CoFeNiPt in Pmmm, #47 by PET-OMat-S (machine-learned potential) (remark: without LO-TO splitting) -> highest zone-center phonon frequency 240 cm-1
AuCo<sub>2</sub>InSn<sub>4</sub> in P-3m1, #164 by SOGGA -> density of states within about 0.2 eV of the Fermi level 0.590 states/eV per atom
Na<sub>4</sub>NiPtSe<sub>4</sub> in Cm, #8 by r²SCAN (remark: doubtful: it includes the strain energy of another functional's geometry) -> formation energy -0.91 eV/atom
BiHfSc in P4/nmm, #129 by PET-OMAD-S (machine-learned potential) -> formation energy -0.48 eV/atom